DFT results

Calculations on Cu1 I2 K1 (#140) with DFT-r2SCAN yield an electronic contribution to the dielectric constant of 4.29.
With vdW-DF3-opt2, we obtain for ZrTeI (Pmmn) a V/N of 30.8 Å3/atom.